MnAlTe4 (space group P2/m), sheet, 2 layers by rev-vdW-DF2+SOC => magnetic moment 0.47 μB/atom
chalcopyrite zinc silicon nitride by PET-OMat-S+D3(BJ) (machine-learned potential) => volume 10.3 Å³ per atom
Ti5Rh3 (space group P63/mcm), Mo substituting for Ti (8-fold site), 1 in 20 by GGA-PBEsol => electronic DOS in a window of about ±0.4 eV centered on the Fermi energy 1.135 states/eV per atom
BaPbZr₂O₆ (space group Cm, no. 8), neutral O vacancy (site 3 of 4), 30-atom cell, μ_i = μ_i(pure element) by r2SCAN+rVV10 => formation energy 5.50 eV
(101̄0)-oriented Hf₃Ir₃GaGe₂ surface (space group P6̄2m, no. 189), 16.9 Å thick film by GGA-PBEsol => surface energy 2.65 J m-2
FeCoPd₂Ni₅ (space group Cm, no. 8) by r2SCAN+rVV10 => electronic DOS in a window of about ±0.4 eV centered on the Fermi energy 0.849 states/eV per atom, degree of spin polarisation around E_F -69.15 %, maximum local spin moment 3.220 μB, mixing energy relative to Co₂Pd₂Ni₅ and Fe₂Pd₂Ni₅ in the C2/m structure -3.688 meV per atom
potassium niobate (space group P4mm, no. 99), substitutional Ru impurity at the Nb site, 1 in every 8 substituted by GGA-PBEsol (remark: doubtful) => theoretical largest E_g near the Fermi energy 0.659 eV
TlCuF₃ (space group I4/mcm, no. 140), neutral F vacancy (2-fold site), 30-atom cell, μ_i = μ_i(pure element) by r²SCAN => formation energy 3.15 eV
alpha-tungsten trioxide (space group P4/ncc, no. 130), substitutional Ti impurity at the W site, 1 in every 8 substituted by HSE => theoretical largest E_g near the Fermi energy 1.224 eV, theoretical electronic gap between occupied and empty levels 0.000 eV [experiment: undoped WO3 (monoclinic, P21/c): band gap 2.79 eV (powder, sheet-like crystals with predominant {002} facets)]
Cu2O3 (space group Cmmm), Cd substituting for Cu (site 2 of 3), 1 in 12 by r2SCAN+rVV10 => electronic DOS in a window of about ±0.4 eV centered on the Fermi energy 0.432 states/eV per atom, degree of spin polarisation around E_F -17.64 %, total spin magnetic moment of the cell 5.298 μB, maximum local spin moment 0.476 μB
rhombohedral aluminum carbide (space group R3̄m, no. 166), substitutional Cl impurity at the C site (6-fold site), 1 in every 21 substituted by r2SCAN+D3(BJ)-ATM => energy of substitution 3.91 eV
Ga₄PAs₂Sb (space group Pm, no. 6), neutral Sb on the As site (site 1 of 2), 32-atom supercell by HSE12s => theoretical largest E_g near the Fermi energy 0.731 eV, theoretical electronic gap between occupied and empty levels 0.731 eV
Nb₂MoRu (space group P4/mmm, no. 123), neutral Mo vacancy, 32-atom cell, μ_i = μ_i(pure element) by HSE (remark: doubtful: it includes the strain energy of another functional's geometry) => formation energy 2.74 eV
(100)-oriented Cs₂GeF₂Cl₄ surface (space group I4/mmm, no. 139), 14.0 Å thick film by HSE => theoretical direct gap E_g,dir 4.708 eV
L12 titanium trialuminide (space group Pm3̄m, no. 221), substitutional Ga impurity at the Al site, 1 in every 48 substituted by TM => electronic DOS in a window of about ±0.4 eV centered on the Fermi energy 0.531 states/eV per atom
In₃GaTeS₃ (space group Pm, no. 6) by r²SCAN => length of lattice vector a 4.898 Å, cell length b 4.003 Å, unit-cell parameter c 10.68 Å, cell angle beta (conventional cell) 90.81 deg
Nb₂W₃Mo₆ (space group C2/m, no. 12) by PET-OMAD-S (machine-learned potential) => ΔE_f -0.03 eV per atom
(110)-oriented B2 ScZn surface, 7.0 Å thick film by r2SCAN+D3(BJ)-ATM => surface energy 1.62 J m-2
YZnPS (space group R3̄m, no. 166), two-dimensional structure, 2-layer slab by rev-vdW-DF2 (remark: doubtful: the cell isn't fully relaxed) => valence band maximum below the vacuum level 6.43 eV
(100)-oriented W₅Mo₇ surface (space group C2/m, no. 12), 13.3 Å thick film by r²SCAN => average nearest-neighbor distance 2.681 Å, vertical distance between the film's topmost and bottommost nuclei 11.01 Å, minimum distance between any two atoms 2.650 Å
In₂AlP₃ (space group C222₁, no. 20), substitutional Sn impurity at the In site (site 1 of 2), 1 in every 8 substituted by AM05 (remark: doubtful: it includes the strain energy of another functional's geometry) => energy of substitution 1.04 eV
MoPtPdNi (space group P4mm), (110) surface, 7.7 Å film by r²SCAN => surface energy 2.35 J m-2
(110)-oriented ScZrRuIr surface (space group F4̄3m, no. 216), 9.1 Å thick film by r2SCAN+SOC => surface energy 2.20 J m-2
(001)-oriented Cs₃H₂F surface (space group Immm, no. 71), 6.5 Å thick film by LDA => CBM depth below vacuum 1.32 eV